Computed values

Crystal & Symmetry & System & expt. & Method & Remark & γ$_{surf}$ [J/m²] \\
\hline
NaSnS2 & R-3m & (11-20) surface, 5.8 Å film & - & SevenNet-l3i5 (machine-learned potential) & - & 0.26 \\
corundum-type In2O3 & R-3c & (0001) surface, 7.3 Å film & - & GGA-PBEsol & - & 1.14 \\
TiHf2NbC4 & C2/m & (010) surface, 7.9 Å film & - & r²SCAN & doubtful: it includes the strain energy of another functional's geometry & 3.66 \\
Si$_3$C$_2$Ge(110) surface & C222$_1$ & 4.6 Å film & - & GGA-PBE & - & 1.12 \\
Ag$_2$CuSn(100) surface & Pmn2$_1$ & 6.9 Å film & - & LDA & doubtful: it includes the strain energy of another functional's geometry & 0.99 \\
wurtzite CdTe(11$\bar{2}$0) surface & P6$_3$mc & 4.6 Å film & - & PBEsol+D3 & - & 0.39 \\
CuBiTeSe & Pmc21 & (010) surface, 13.1 Å film & - & PET-OMAD-S (machine-learned potential) & - & 0.25 \\
In3Al2P5 & R3m & (11-20) surface, 6.1 Å film & - & GGA-PBEsol & doubtful: it includes the strain energy of another functional's geometry & 0.80 \\
alpha-quartz SiO$_2$(0001) surface & - & 7.4 Å film & SiO2 (quartz, P3121): mean surface energy = 0.78 J/m² (powder) & LAK & doubtful: it includes the strain energy of another functional's geometry & 2.52 \\
Rh3Te2 & Cmcm & (100) surface, 3.7 Å film & - & GGA-PBE & doubtful: it includes the strain energy of another functional's geometry & 0.44 \\
α-PbO2-type GeO$_2$(100) surface & Pbcn & 6.6 Å film & - & rigid-ion Morse (force field) & - & 2.79 \\
orthorhombic TiNiSi & Pnma & (100) surface, 9.2 Å film & - & GGA-PBEsol & doubtful: it includes the strain energy of another functional's geometry & 3.08 \\
AlB2-type ScB$_2$(10$\bar{1}$1) surface & - & 10.7 Å film & - & LDA & doubtful: it includes the strain energy of another functional's geometry & 2.76 \\
L10 NiFe(101) surface & - & 6.1 Å film & - & MACE-MPA-0 (machine-learned potential) & - & 2.13 \\
PtNiAl$_2$(100) surface & P2$_1$ & 9.5 Å film & - & GGA-PBE & doubtful: it includes the strain energy of another functional's geometry & 1.51 \\
rock salt TiN(110) surface & - & 9.0 Å film & - & GGA-PBEsol & doubtful: it includes the strain energy of another functional's geometry & 2.92 \\
Ag$_2$CuAl(010) surface & Cm & 4.4 Å film & - & PET-OMat-S (machine-learned potential) & - & 1.16 \\
wurtzite InN(11$\bar{2}$0) surface & - & 7.2 Å film & - & GGA-PBEsol & doubtful: it includes the strain energy of another functional's geometry & 1.38 \\
ZrTiO$_4$(110) surface & Pmc2$_1$ & 10.7 Å film & - & GGA-PBE & doubtful: it includes the strain energy of another functional's geometry & 0.39 \\
MgCd3Te4 & R3m & (11-20) surface, 9.2 Å film & - & GGA-PBEsol & - & 0.29 \\
CoNi$_2$Si$_6$(001) surface & Immm & 11.4 Å film & - & MACE-MPA-0 (machine-learned potential) & - & 1.32 \\
wurtzite GaN(10$\bar{1}$0) surface & - & 11.0 Å film & - & GGA-PBEsol & - & 1.77 \\
CoPd(11$\bar{2}$0) surface & P$\bar{6}$m2 & 9.3 Å film & - & MACE-MPA-0 (machine-learned potential) & - & 1.61 \\
WC-type ZrS(11$\bar{2}$0) surface & - & 8.6 Å film & - & PET-OMat-S (machine-learned potential) & - & 1.35 \\
CO$_2$(0001) surface & P3$_1$21 & 7.7 Å film & - & r²SCAN & doubtful: it includes the strain energy of another functional's geometry & -0.80 \\
GeSiO$_4$(001) surface & P2$_1$ & 14.0 Å film & - & LDA & doubtful: it includes the strain energy of another functional's geometry & 1.76 \\
GeTe(10$\bar{1}$0) surface & P6$_3$/mmc & 7.4 Å film & - & PW91 & doubtful: it includes the strain energy of another functional's geometry & 0.16 \\
Li$_3$PS$_4$(100) surface & I$\bar{4}$2m & 13.9 Å film & - & r²SCAN & doubtful: it includes the strain energy of another functional's geometry & 0.54 \\
Ti5CN4 & Immm & (010) surface, 4.3 Å film & - & SevenNet-0 (machine-learned potential) & - & 1.54 \\
Fe(111) surface & Fm$\bar{3}$m & 5.9 Å film & Fe (phase not stated): mean surface energy = 2.08 J/m² (at melting point) & EAM (force field) & - & 1.25 \\
D03 Fe3Ga & Fm-3m & (110) surface, 8.0 Å film & - & GGA-PBEsol & - & 2.24 \\
YSc4N5 & I4/m & (110) surface, 10.2 Å film & - & PET-MAD-S 1.6 (machine-learned potential) & - & 2.03 \\